[PBEsol on HSE06 geometries] monoclinic HfO2, Sn–Y defect pair (SnHf–YHf), charge +1, spin 1, about C1 symmetry, nucleus: Sn with 6 O at 2.00 to 2.13 Å, part of the defect, 4.52 Å from the atom with the most spin: spin density integrated over the atom's Voronoi cell = -0.004 electrons